Calculated properties

Within SevenNet-0 (machine-learned potential), trigonal ZrSiC2 (No. 156) is found to have a lowest optical phonon at the zone centre (negative if imaginary) of 47.87 cm⁻¹.
Within WC, AsAl2BN4 (Pm) (+1.5% biaxial strain in the (001) plane) is found to have a hole mass (harmonic mean over directions) of 1.338 m_e.
orthorhombic MnCoPdNi (No. 25) was studied in DFT-r2SCAN, where its density of states within about 0.2 eV of the Fermi level equals 0.533 states/eV per atom, its mean Fermi velocity equals 4.298 10⁵ m/s, its spin polarisation near the Fermi level equals -50.57 % and its largest spin moment on one atom equals 3.774 μB.
Within TASK, hexagonal Ba2H3NO6 (No. 189) (on the lattice of Sr2H3NO6) (remark: doubtful: the differences between the cells may be largely numerical noise or rounding) is found to have a hole mass (harmonic mean over directions) of 1.198 m_e.
Ag3Cu3Sn2 (Pm) was studied in DFT-PBE, where its lowest optical phonon at the zone centre (negative if imaginary) equals 73.33 cm⁻¹.
orthorhombic GaAl2N3 (No. 71) (+0.8% uniaxial strain along [100]) was studied in DFT (LDA), where its hole mass (harmonic mean over directions) equals 0.693 m_e, its energy relative to the unstrained cell equals 0.854 meV/atom and its uniaxial stress, positive in tension equals 3.978 GPa.
chalcopyrite cadmium silicon diarsenide (+4.5% biaxial strain in the (001) plane, other dimensions held) was studied in WC, where its energy relative to the unstrained cell equals 40.55 meV/atom and its mean in-plane stress, positive in tension equals 5.478 GPa.
Within DFT-r2SCAN, γ-Ca2SiO4 (Pnma) (-4.5% biaxial strain in the (001) plane) is found to have a mean electron mass of 0.59 electron masses.